Calculated properties

| Crystal | Symmetry | Theory | Polycrystalline transverse sound velocity [km/s] | θD from elastic constants [K] |
|---|---|---|---|---|
| SrCaAl4O8 | #6 | rigid-ion Morse (force field) | 4.168 | 630.3 |
| TiV5C4N2 | #5 | PET-OMAD-S (machine-learned potential) | 5.380 | 859.9 |
| Cs2Sb2STe3 | #1 | PBEsol | 1.041 | 99.86 |
| TiRhPdCu | Pmmm | r2SCAN | 3.045 | 423.1 |
| CuHg2GaTe3S | #8 | PET-OMat-S (machine-learned potential) | 1.625 | 174.9 |
| wurtzite GeC | - | PBEsol | 5.103 | 733.4 |
| Mg2Cd2Sn2Se5S | Cm | PET-OMat-S (machine-learned potential) | 2.110 | 244.2 |
| Ta4NbMo | #38 | MACE-MPA-0 (machine-learned potential) | 1.718 | 222.1 |
| Ti2SO2 | #5 | PBEsol | 3.985 | 569.3 |
| NiSc | Cmcm | r2SCAN | 2.422 | 320.1 |
| InGaB2N4 | I-42m | PBEsol | 4.832 | 764.8 |
| BeCd3Se2Te2 | Pmm2 | PBEsol | 1.778 | 196.2 |